DFT results

* Ho(SeO3)F (space group P21/c): r2SCAN shear modulus 48.6 GPa, modulus of elasticity in tension 120 GPa, ν 0.23, density 6.50 g/cm3, B 70.0 GPa, universal anisotropy factor AU 0.67
* AcMg3P3 (space group R-3): r²SCAN+rVV10 atomic volume 25 A^3/atom